Task: estimate the HSE06 result for a substitutional Mg atom adjacent to a substitutional S atom in cubic diamond (C) (minimum-energy configuration at every charge state) (remark: the spin is unsure).
Answer: change in formation energy at a hydrostatic volume change of -1.5% (charge +2, Fermi level at the valence band top) 732 meV, change in formation energy at a hydrostatic volume change of +1.5% (charge +2, Fermi level at the valence band top) -720 meV, change in formation energy at -2% biaxial strain in the (001) plane in the most favourable orientation (charge +2, Fermi level at the valence band top) 1948 meV, change in formation energy at +2% biaxial strain in the (001) plane in the most favourable orientation (charge +2, Fermi level at the valence band top) -1256 meV, change in formation energy at -1% strain under uniaxial stress along [110] in the most favourable orientation (charge +2, Fermi level at the valence band top) 419 meV and change in formation energy at +1% strain under uniaxial stress along [110] in the most favourable orientation (charge +2, Fermi level at the valence band top) -397 meV

Task: estimate the HSE06 result for a Cl-on-O substitution adjacent to a Si-on-Al substitution in α-Al2O3 [R-3c, rhombohedral] (minimum-energy configuration at every charge state) (remark: the pair may not be bound; not checked against measurements).
Answer: change in formation energy at a hydrostatic volume change of -1.5% (charge +2, Fermi level at the valence band top) 251 meV, change in formation energy at a hydrostatic volume change of +1.5% (charge +2, Fermi level at the valence band top) -246 meV, change in formation energy at -2% biaxial strain in the (001) plane (charge +2, Fermi level at the valence band top) 619 meV, change in formation energy at +2% biaxial strain in the (001) plane (charge +2, Fermi level at the valence band top) -174 meV, change in formation energy at -1% strain under uniaxial stress along [100] in the most favourable orientation (charge +2, Fermi level at the valence band top) 96 meV and change in formation energy at +1% strain under uniaxial stress along [100] in the most favourable orientation (charge +2, Fermi level at the valence band top) -38 meV

Task: estimate the HSE06 result for a B-on-Ga substitution adjacent to a native Ga interstitial in GaN (minimum-energy configuration at every charge state) (remark: not checked against measurements).
Answer: change in formation energy at a hydrostatic volume change of -1.5% (charge 0) 296 meV, change in formation energy at a hydrostatic volume change of +1.5% (charge 0) -290 meV, change in formation energy at -2% biaxial strain in the (001) plane (charge 0) 548 meV, change in formation energy at -1% strain under uniaxial stress along [100] in the most favourable orientation (charge 0) 56 meV and change in formation energy at +1% strain under uniaxial stress along [100] in the most favourable orientation (charge 0) -119 meV

Q: What does HSE06 give for a B-on-Be substitution adjacent to a Li-on-Be substitution in bromellite (BeO) (minimum-energy configuration at every charge state) (remark: not checked against measurements)?
A: The change in formation energy at a hydrostatic volume change of -1.5% (charge 0) is 37 meV, the change in formation energy at a hydrostatic volume change of +1.5% (charge 0) is -39 meV, the change in formation energy at -2% biaxial strain in the (001) plane (charge 0) is 101 meV, the change in formation energy at +2% biaxial strain in the (001) plane (charge 0) is -129 meV, the change in formation energy at -1% strain under uniaxial stress along [100] in the most favourable orientation (charge 0) is 13 meV and the change in formation energy at +1% strain under uniaxial stress along [100] in the most favourable orientation (charge 0) is -37 meV.

Task: estimate the HSE06 result for a Be-on-Al substitution adjacent to a C-on-N substitution in AlN (minimum-energy configuration at every charge state) (remark: not checked against measurements).
Answer: change in formation energy at a hydrostatic volume change of -1.5% (charge -1, Fermi level at the valence band top) 7 meV, change in formation energy at a hydrostatic volume change of +1.5% (charge -1, Fermi level at the valence band top) -15 meV, change in formation energy at -2% biaxial strain in the (001) plane (charge -1, Fermi level at the valence band top) 230 meV, change in formation energy at +2% biaxial strain in the (001) plane (charge -1, Fermi level at the valence band top) -258 meV, change in formation energy at -1% strain under uniaxial stress along [100] in the most favourable orientation (charge -1, Fermi level at the valence band top) 46 meV and change in formation energy at +1% strain under uniaxial stress along [100] in the most favourable orientation (charge -1, Fermi level at the valence band top) -48 meV

Q: What does HSE06 give for a Se-on-O substitution in OZn (minimum-energy configuration at every charge state) (remark: not checked against measurements)?
A: The change in formation energy at a hydrostatic volume change of -1.5% (charge +2, Fermi level at the valence band top) is 304 meV, the change in formation energy at a hydrostatic volume change of +1.5% (charge +2, Fermi level at the valence band top) is -301 meV, the change in formation energy at -2% biaxial strain in the (001) plane (charge +2, Fermi level at the valence band top) is 542 meV, the change in formation energy at +2% biaxial strain in the (001) plane (charge +2, Fermi level at the valence band top) is -584 meV, the change in formation energy at -1% strain under uniaxial stress along [100] in the most favourable orientation (charge +2, Fermi level at the valence band top) is 105 meV and the change in formation energy at +1% strain under uniaxial stress along [100] in the most favourable orientation (charge +2, Fermi level at the valence band top) is -62 meV.

Task: estimate the HSE06 result for an Al-on-Sn substitution adjacent to a Ga-on-Sn substitution in rutile O2Sn (minimum-energy configuration at every charge state) (remark: the pair may not be bound; not checked against measurements).
Answer: change in formation energy at a hydrostatic volume change of -1.5% (charge -2, Fermi level at the valence band top) -212 meV, change in formation energy at a hydrostatic volume change of +1.5% (charge -2, Fermi level at the valence band top) 192 meV, change in formation energy at -2% biaxial strain in the (001) plane (charge -2, Fermi level at the valence band top) -251 meV, change in formation energy at +2% biaxial strain in the (001) plane (charge -2, Fermi level at the valence band top) 141 meV, change in formation energy at -1% strain under uniaxial stress along [100] (charge -2, Fermi level at the valence band top) -16 meV and change in formation energy at +1% strain under uniaxial stress along [100] (charge -2, Fermi level at the valence band top) 25 meV

Q: What does HSE06 give for a B-on-Si substitution adjacent to a Ti-on-Si substitution in β-N4Si3 [P6_3/m, hexagonal] (minimum-energy configuration at every charge state) (remark: the pair may not be bound; the supercell may bias an open shell's anisotropy; not checked against measurements)?
A: The change in formation energy at a hydrostatic volume change of -1.5% (charge -2, Fermi level at the valence band top) is 60 meV, the change in formation energy at a hydrostatic volume change of +1.5% (charge -2, Fermi level at the valence band top) is -70 meV, the change in formation energy at -2% biaxial strain in the (001) plane (charge -2, Fermi level at the valence band top) is -72 meV, the change in formation energy at +2% biaxial strain in the (001) plane (charge -2, Fermi level at the valence band top) is -76 meV, the change in formation energy at -1% strain under uniaxial stress along [100] in the most favourable orientation (charge -2, Fermi level at the valence band top) is -50 meV and the change in formation energy at +1% strain under uniaxial stress along [100] in the most favourable orientation (charge -2, Fermi level at the valence band top) is -67 meV.

Q: What does HSE06 give for Hf on Y's site next to Si on Y's site in cubic Y2O3 [Ia-3] (in its lowest form at each charge) (remark: the pair may not be bound; not checked against measurements)?
A: The change in formation energy at a hydrostatic volume change of -1.5% (charge +2, Fermi level at the valence band top) is -270 meV, the change in formation energy at a hydrostatic volume change of +1.5% (charge +2, Fermi level at the valence band top) is 250 meV, the change in formation energy at -2% biaxial strain in the (001) plane in the most favourable orientation (charge +2, Fermi level at the valence band top) is -386 meV, the change in formation energy at +2% biaxial strain in the (001) plane in the most favourable orientation (charge +2, Fermi level at the valence band top) is 320 meV, the change in formation energy at -1% strain under uniaxial stress along [110] in the most favourable orientation (charge +2, Fermi level at the valence band top) is -94 meV and the change in formation energy at +1% strain under uniaxial stress along [110] in the most favourable orientation (charge +2, Fermi level at the valence band top) is 33 meV.

Q: What does HSE06 give for a La-on-Hf substitution adjacent to interstitial H in m-HfO2 (minimum-energy configuration at every charge state) (remark: not checked against measurements)?
A: The change in formation energy at a hydrostatic volume change of -1.5% (charge 0) is 263 meV, the change in formation energy at a hydrostatic volume change of +1.5% (charge 0) is -292 meV, the change in formation energy at -2% biaxial strain in the (001) plane (charge 0) is 593 meV, the change in formation energy at +2% biaxial strain in the (001) plane (charge 0) is -591 meV, the change in formation energy at -1% strain under uniaxial stress along [100] (charge 0) is 87 meV and the change in formation energy at +1% strain under uniaxial stress along [100] (charge 0) is -101 meV.

Q: What does HSE06 give for a Li-on-Ga substitution adjacent to a Sn-on-Ga substitution in beta-Ga2O3 [C2/m, monoclinic] (minimum-energy configuration at every charge state) (remark: the supercell may bias an open shell's anisotropy; not checked against measurements)?
A: The change in formation energy at a hydrostatic volume change of -1.5% (charge 0) is 143 meV, the change in formation energy at a hydrostatic volume change of +1.5% (charge 0) is -150 meV, the change in formation energy at -2% biaxial strain in the (001) plane (charge 0) is 235 meV, the change in formation energy at +2% biaxial strain in the (001) plane (charge 0) is -291 meV, the change in formation energy at -1% strain under uniaxial stress along [100] (charge 0) is 34 meV and the change in formation energy at +1% strain under uniaxial stress along [100] (charge 0) is -35 meV.

Task: estimate the HSE06 result for a S-on-C substitution adjacent to interstitial F in 4H-CSi (minimum-energy configuration at every charge state) (remark: not checked against measurements).
Answer: change in formation energy at a hydrostatic volume change of -1.5% (charge +1, Fermi level at the valence band top) 379 meV, change in formation energy at a hydrostatic volume change of +1.5% (charge +1, Fermi level at the valence band top) -367 meV, change in formation energy at -2% biaxial strain in the (001) plane (charge +1, Fermi level at the valence band top) 961 meV, change in formation energy at +2% biaxial strain in the (001) plane (charge +1, Fermi level at the valence band top) -758 meV, change in formation energy at -1% strain under uniaxial stress along [100] in the most favourable orientation (charge +1, Fermi level at the valence band top) 238 meV and change in formation energy at +1% strain under uniaxial stress along [100] in the most favourable orientation (charge +1, Fermi level at the valence band top) -136 meV

Task: estimate the HSE06 result for a C-on-O substitution adjacent to a Sc-on-Hf substitution in HfO4Zr [Pc, monoclinic] (ordered alloy, lowest-energy configuration for each charge state) (remark: the pair may not be bound; not checked against measurements).
Answer: change in formation energy at a hydrostatic volume change of -1.5% (charge -3, Fermi level at the valence band top) 228 meV, change in formation energy at a hydrostatic volume change of +1.5% (charge -3, Fermi level at the valence band top) -210 meV, change in formation energy at -2% biaxial strain in the (001) plane (charge -3, Fermi level at the valence band top) 280 meV, change in formation energy at +2% biaxial strain in the (001) plane (charge -3, Fermi level at the valence band top) -278 meV, change in formation energy at -1% strain under uniaxial stress along [100] (charge -3, Fermi level at the valence band top) -29 meV and change in formation energy at +1% strain under uniaxial stress along [100] (charge -3, Fermi level at the valence band top) 24 meV

Q: What does HSE06 give for Y on La's site next to interstitial O in hexagonal La2O3 [P-3m1] (in its lowest form at each charge) (remark: not checked against measurements)?
A: The change in formation energy at a hydrostatic volume change of -1.5% (charge -2, Fermi level at the valence band top) is 195 meV, the change in formation energy at a hydrostatic volume change of +1.5% (charge -2, Fermi level at the valence band top) is -202 meV, the change in formation energy at -2% biaxial strain in the (001) plane (charge -2, Fermi level at the valence band top) is 80 meV, the change in formation energy at +2% biaxial strain in the (001) plane (charge -2, Fermi level at the valence band top) is -367 meV, the change in formation energy at -1% strain under uniaxial stress along [100] in the most favourable orientation (charge -2, Fermi level at the valence band top) is -74 meV and the change in formation energy at +1% strain under uniaxial stress along [100] in the most favourable orientation (charge -2, Fermi level at the valence band top) is -67 meV.

Task: estimate the HSE06 result for a Zn-on-Cu substitution adjacent to a Zn-on-Cu substitution in cubic Cu2O [Pn-3m, cubic] (minimum-energy configuration at every charge state) (remark: the supercell may bias an open shell's anisotropy; not checked against measurements).
Answer: change in formation energy at a hydrostatic volume change of -1.5% (charge +1, Fermi level at the valence band top) 65 meV, change in formation energy at a hydrostatic volume change of +1.5% (charge +1, Fermi level at the valence band top) -68 meV, change in formation energy at -2% biaxial strain in the (001) plane in the most favourable orientation (charge +1, Fermi level at the valence band top) 48 meV, change in formation energy at +2% biaxial strain in the (001) plane in the most favourable orientation (charge +1, Fermi level at the valence band top) 24 meV, change in formation energy at -1% strain under uniaxial stress along [110] in the most favourable orientation (charge +1, Fermi level at the valence band top) 22 meV and change in formation energy at +1% strain under uniaxial stress along [110] in the most favourable orientation (charge +1, Fermi level at the valence band top) 1 meV

Task: estimate the HSE06 result for Au on Si's site next to interstitial H in diamond cubic Si [Fd-3m] (in its lowest form at each charge) (remark: the spin is unsure).
Answer: change in formation energy at a hydrostatic volume change of -1.5% (charge 0) 60 meV, change in formation energy at a hydrostatic volume change of +1.5% (charge 0) -61 meV, change in formation energy at -2% biaxial strain in the (001) plane in the most favourable orientation (charge 0) 12 meV, change in formation energy at +2% biaxial strain in the (001) plane in the most favourable orientation (charge 0) -225 meV, change in formation energy at -1% strain under uniaxial stress along [110] in the most favourable orientation (charge 0) 0 meV and change in formation energy at +1% strain under uniaxial stress along [110] in the most favourable orientation (charge 0) -90 meV